Within HISS, the Al-decorated O vacancy (2 adjacent Hf replaced with 2 Al) in the vicinity of the a-HfO2-on-a-In2O3 interface (d_int = 0.0 Å (in a-HfO2, from interface #1)) (remark: one site in one model; a metastable level in HSE06; the same calculation in HSE06 missed its lab check) is found to have a transition level above valence band of amorphous In2O3 (+2/+1) of 2.86 eV.